Computed values

methylated a-SiO2 representing SiOCH, with surface densities of 2.8 nm⁻² for Si-CH3 and 1.4 nm⁻² for OH, N,N-dimethylaniline adsorbed, surface cell area 1.45 nm² | r2SCAN+rVV10 (remark: not checked against measurements; one patch of a glass that a learned potential made; the slab may have a lower form) | adsorption energy of the intact molecule, negative when bound -0.89 eV